DFT results

TaV2Ge2 in P4/mbm, +2% uniaxial strain along [100] by r²SCAN -> volume 14.9 Å³ per atom